Simulation summary

GGA-PBEsol gives lead(IV) oxide [I4₁/amd] a ΔE_f of -0.82 eV per atom. As measured, PbO2 (β, P42/mnm) has a formation enthalpy of -276.7 kJ/mol (298 K).